Q: What does r2SCAN+U give for In2MoO5 (Pnma, orthorhombic)?
A: The density is 6.78 g/cm³ and the energy above competing phases is 84 meV/atom.

Task: estimate the r²SCAN result for CaBi2SiO6 (P21/c).
Answer: density 6.73 g/cm³ and cohesive energy 5.09 eV/atom

Task: estimate the r2SCAN+U+rVV10 result for O7Ta2V (Cmmm, orthorhombic).
Answer: density 7.04 g/cm³ and energy above competing phases 94 meV/atom

Q: What does r2SCAN+U give for O4RuTi (P-421m, tetragonal)?
A: The density is 5.59 g/cm³ and the energy above competing phases is 41 meV/atom.

Task: estimate the r2SCAN+U result for CrO4Os (P2/c, monoclinic).
Answer: density 8.25 g/cm³ and energy above competing phases 24 meV/atom

Task: estimate the r²SCAN result for Ca2GeP4Pt (P1, triclinic).
Answer: density 4.66 g/cm³, energy above competing phases 61 meV/atom and cohesive energy 4.30 eV/atom

Q: What does r²SCAN give for Pt3CuIn2 (P6/mmm)?
A: The density is 12.51 g/cm³, the energy above competing phases is 198 meV/atom, the cohesive energy is 4.59 eV/atom and the states at Fermi level is 0.67 per eV per atom.

Task: estimate the r²SCAN result for Sr3(O3)(O2)2 (C2).
Answer: density 4.30 g/cm³, energy above competing phases 71 meV/atom and cohesive energy 4.35 eV/atom

Task: estimate the r2SCAN+rVV10 result for NiSb2Te5 (P3, trigonal).
Answer: density 6.52 g/cm³, energy above competing phases 54 meV/atom, cohesive energy 3.00 eV/atom and states at Fermi level 0.23 per eV per atom

Q: What does r2SCAN+rVV10 give for AsBF6 (P-1, triclinic)?
A: The density is 2.90 g/cm³ and the cohesive energy is 4.47 eV/atom.

Task: estimate the r²SCAN result for Ca2Cd2Mg2NiO7 (R-3m, rhombohedral).
Answer: density 5.39 g/cm³, energy above competing phases 96 meV/atom and cohesive energy 4.66 eV/atom

Task: estimate the r²SCAN result for ScHfSi (I4/mmm).
Answer: density 6.97 g/cm³, energy above competing phases 155 meV/atom, cohesive energy 5.62 eV/atom and states at Fermi level 1.11 per eV per atom

Q: What does r²SCAN give for Al3NO5Ti (P1, triclinic)?
A: The density is 4.08 g/cm³, the energy above competing phases is 109 meV/atom and the cohesive energy is 6.37 eV/atom.

Q: What does r²SCAN give for Mg3S5Sr2 (C2/m, monoclinic)?
A: The density is 3.11 g/cm³, the energy above competing phases is 48 meV/atom and the cohesive energy is 4.29 eV/atom.

Task: estimate the r2SCAN+rVV10 result for Cu2Pd3Te4 (P4mm, tetragonal).
Answer: density 8.18 g/cm³, energy above competing phases 96 meV/atom, cohesive energy 3.70 eV/atom and states at Fermi level 0.60 per eV per atom

Q: What does r2SCAN+U give for Cu2MoO5 (P-1)?
A: The density is 5.14 g/cm³ and the energy above competing phases is 59 meV/atom.